DFT results

Q: What does the relaxation of a second structure type (r2SCAN+rVV10) give for MgKAs in P4/nmm, tetragonal?
A: The change in DFT band gap on going to the half-Heusler structure is -0.74 eV and the volume change on transformation to the half-Heusler structure is 5.9 %.

Task: estimate the the relaxation of a second structure type (r2SCAN+rVV10) result for BeNaAs in P6$_{3}$/mmc, hexagonal.
Answer: change in DFT band gap on going to the half-Heusler structure 0.35 eV and volume change on transformation to the half-Heusler structure -12.0 %